crystal & space group & case & theory & deformation potential constant for holes [eV] \\
\hline
Te$_8$S & C2 & temperature: 300, bands: hse06, carriers: holes, doping: 19 & strained cells' levels (r²SCAN, without spin-orbit coupling) & 2.7 \\
half-Heusler BiNiY & F$\bar{4}$3m & temperature: 300, bands: hse06, carriers: holes, doping: 19 & strained cells' levels (r²SCAN, without spin-orbit coupling) & 2.2 \\